compound & space group & case & functional & median energy of the optical transitions [eV] \\
\hline
Cl$_2$HgO$_2$Pb$_2$ & C2/m & (010) biaxial strain, ε = +2.4% & TASK & 8.022 \\